{"formula": "atomic N adsorbed on Co(0001), with a full layer of H in fcc hollows", "case": "coverage 1.19 per nm², reacted: NH (with H from the surface, on Co)", "xc": "RPBE", "remark": "not checked against measurements; other products may be lower", "reactive chemisorption energy, gas-phase reference (negative = exothermic) [eV]": -4.78}